rocksalt GeTe
functional: optB88-vdW
maximum zone-centre phonon frequency ω_max of the modelled cell: 73.55 cm-1

ordered K2PdTe1.5Se0.5 (Cm, #8)
functional: HSE06 hybrid DFT
remark: doubtful: it includes the strain energy of another functional's geometry
energy relative to the composition-weighted average of K2PdSe2 and K2PdTe2 in their Immm forms: 9.451 meV atom⁻¹

RhCuAl2 (P4/mmm, #123)
functional: WC
electronic DOS in a window of about ±0.2 eV centered on the Fermi energy: 0.356 states/eV per atom
average Fermi velocity: 7.114 10⁵ m/s

PbGe2Si3N8 (R-3m, #166)
functional: HSE06 hybrid DFT
calculated band gap: 1.97 eV

Nb2Ag (Fmmm, #69), lattice fixed to that of Nb2Cu
functional: SevenNet-0 (machine-learned potential)
remark: without LO-TO splitting
top zone-centre optical mode: 261 cm-1

K3Ag3AsP (R3m)
functional: r2SCAN meta-GGA
hole eff. mass (directional harmonic avg.): 0.597 m₀
maximum zone-centre phonon frequency ω_max of the modelled cell: 309.0 cm-1
energy relative to the composition-weighted average of K3Ag3P2 and K3Ag3As2 in their R-3m forms: 0.891 meV atom⁻¹

chalcopyrite AgGaTe2
functional: BLYP+D4
remark: without LO-TO splitting
top zone-centre optical mode: 201 cm-1

Li2TlPO4 (I-42m, #121)
functional: mBJ
hole eff. mass (directional harmonic avg.): 1.112 m₀